The (011) surface of Mn3(BO3)2 (Pnnm) (ending in O over MnO) was studied in r2SCAN+U, where its E_surf equals 0.6 J m⁻². Within r2SCAN, the (101) surface of Lu2Si2O7 (P43212) (ending in O over O) is found to have an E_surf of 1.4 J m⁻².